Calculated properties

ωB97M-V/SMD//B3LYP-D4 predicts that scission of the Ge–O linkage in Ge(GeH3)3–OGeH3 (cluster representing the native oxide on Ge) by the HF2⁻ anion in water (with 3 extra explicit water molecules and 1 M etchant, via an associative route) (remark: this method missed its lab check; the change with temperature is unreliable) has a Gibbs energy barrier at 80 °C (largest rise from the reactants or any minimum reached first) of 66.2 kJ/mol and a log10 of the Eyring rate per bond in s⁻¹ (80 °C, 1 mol/L of etchant) of 3.1.

ωB97M-V/SMD//B3LYP-D4 gives the aqueous cleavage of the B-O bond of B(OH)2-OSi(OH)3 (a cluster model of borosilicate glass) by HF (no further explicit waters, etchant at 1 mol/L, associative path) (remark: this method missed its lab check; the change with temperature is unreliable) a Gibbs energy barrier at 80 °C (largest rise from the reactants or any minimum reached first) of 108.4 kJ/mol and a log10 of the Eyring rate per bond in s⁻¹ (80 °C, 1 mol/L of etchant) of -3.2.

ωB97M-V/SMD//B3LYP-D4 gives aqueous-phase scission of the titanium–oxygen bond in Ti(OH)3-OTi(OH)3 (a molecular model for TiO2) by the HF2⁻ ion (plus 2 explicit H2O, etchant conc. 1 M, route beginning with attachment of the incoming group to the metal) (remark: this method missed its lab check; the change with temperature is unreliable; the metal has fewer neighbors than in many solids, so may react far more easily than its film; the metal may hold too few waters; ωB97M-V's barriers on metals are below measured ones; forms with a further bridge, which can be much lower, were left out) a Gibbs energy barrier at 80 °C (largest rise from the reactants or any minimum reached first) of 39.9 kJ/mol and a log10 of the Eyring rate per bond in s⁻¹ (80 °C, 1 mol/L of etchant) of 7.0.

ωB97M-V/SMD//B3LYP-D4 gives the aqueous cleavage of the Si-O bond of Si(CH=CH2)(CH3)2-OSiH3 (a cluster model of a silylated oxide or low-k film) by water (3 additional explicit water molecules, pure water, direct pathway without an adduct) (remark: this method missed its lab check; the change with temperature is unreliable) a Gibbs energy barrier at 80 °C (largest rise from the reactants or any minimum reached first) of 147.8 kJ/mol, a log10 of the Eyring rate per bond in s⁻¹ (80 °C, in pure water) of -9.0, a Gibbs energy barrier at 160 °C (largest rise from the reactants or any minimum reached first) of 163.1 kJ/mol and a log10 of the Eyring rate per bond in s⁻¹ (160 °C, in pure water) of -6.7.

ωB97M-V/SMD//B3LYP-D4 predicts that Ta-O bond breaking by H3PO4(aq) in Ta2O5 modeled as a TaO(OH)2-OTaO(OH)2 cluster (1 more explicit water molecule(s), etchant 1 M, mechanism in which the metal first takes up the new group) (remark: this method missed its lab check; the change with temperature is unreliable; the metal has fewer neighbors than in many solids, so may react far more easily than its film; the metal may hold too few waters; ωB97M-V's barriers on metals are below measured ones; forms with a further bridge, which can be much lower, were left out) has a Gibbs energy barrier at 80 °C (largest rise from the reactants or any minimum reached first) of 65.0 kJ/mol, a log10 of the Eyring rate per bond in s⁻¹ (80 °C, 1 mol/L of etchant) of 3.2, a Gibbs energy barrier at 160 °C (largest rise from the reactants or any minimum reached first) of 66.2 kJ/mol and a log10 of the Eyring rate per bond in s⁻¹ (160 °C, 1 mol/L of etchant) of 5.0.

ωB97M-V/SMD//B3LYP-D4 predicts that solution-phase oxidation of the Si-Si linkage of Si(OH)3-Si(OH)3 (a molecular cluster representing silicon) by HO2⁻ in water (1 M etchant, +3 explicit H2O, multi-step oxidation) (remark: this method missed its lab check; the change with temperature is unreliable) has a Gibbs energy barrier at 80 °C (largest rise from the reactants or any minimum reached first) of 24.7 kJ/mol and a log10 of the Eyring rate per bond in s⁻¹ (80 °C, 1 mol/L of etchant) of 9.2.

ωB97M-V/SMD//B3LYP-D4 predicts that the wet chemical oxidation of the In-P bond in InP (cluster model In(OH)2(H2O)-PH2) by aqueous H2O2 (1 further explicit water, etchant at 1 mol/L, multistep oxidation) (remark: this method missed its lab check; the change with temperature is unreliable; probably too high, as this functional overestimates saddles with a long O-O bond; the metal has fewer neighbors than in many solids, so may react far more easily than its film; the metal may hold too few waters; ωB97M-V's barriers on metals are below measured ones) has a Gibbs energy barrier at 80 °C (largest rise from the reactants or any minimum reached first) of 129.5 kJ/mol and a log10 of the Eyring rate per bond in s⁻¹ (80 °C, 1 mol/L of etchant) of -6.3.

ωB97M-V/SMD//B3LYP-D4 gives the aqueous cleavage of the Si-Ge bond of Si(GeH3)(OH)2-GeH3 (a cluster model of SiGe) by F⁻ (4 further explicit waters, etchant at 1 mol/L, associative path) (remark: this method missed its lab check; the change with temperature is unreliable; ωB97M-V's barriers for Ge and SiGe are far above those from measured etch rates) a Gibbs energy barrier at 80 °C (largest rise from the reactants or any minimum reached first) of 41.1 kJ/mol and a log10 of the Eyring rate per bond in s⁻¹ (80 °C, 1 mol/L of etchant) of 6.8.